Simulation summary

V_C close to the interface between nitrided SiO₂ and the polar faces of 4H-SiC, 0.8 Å into the 4H-SiC from interface 2, the C face, (000-1), of 4H-SiC against nitrided SiO2, at a site bonded to 1 O + 3 Si / TASK (remark: one site in one model; a metastable level in HSE06; the defect moves or rebonds away from this site; the same calculation in HSE06 missed its lab check) / (+2/+1) charge transition level above the VBM of 4H-SiC: 0.63 eV